According to DFT (PBEsol), Ba<sub>2</sub>CoN<sub>2</sub> [I4/mmm, tetragonal] has a density of states within about 0.2 eV of the Fermi level of 0.611 states/eV per atom, a spin polarisation near the Fermi level of 84.85 %, a largest spin moment on one atom of 0.786 μB, a magnetocrystalline anisotropy (positive for an easy axis) of 0.038 meV/atom, a magnetocrystalline anisotropy per volume (positive for an easy axis) of 0.296 MJ/m³ and an orbital moment of the most magnetic element of -0.007 μB.
According to r2SCAN+rVV10, an Y<sub>5</sub>Ru<sub>4</sub>Ni(1 0 1) slab [P4/mmm, tetragonal] (thickness t = 9.9 Å) has a density of states within about 0.2 eV of the Fermi level of 0.726 states/eV per atom.